DFT results

Crystal & Space group & System & Method & Remark & Result \\
\hline
RuRhPt$_{2}$Al$_{4}$ & P4mm, No. 99 & Au at the Ru position, 1-in-4 replacement & optB88-vdW & doubtful: it includes the strain energy of another functional's geometry & substitutional energy 1.3 eV \\
Co$_{2}$Pt$_{3}$ & I4/mmm, No. 139 & Fe at the Co position, 1-in-10 replacement & HISS & - & DOS near E$_{F}$ (about ±0.4 eV) 0.289 states/eV per atom; spin polarization near the Fermi level -26.00 %; total spin moment m$_{s}$ of the cell 28.18 μ_B; maximum site-projected spin moment 3.693 μ_B \\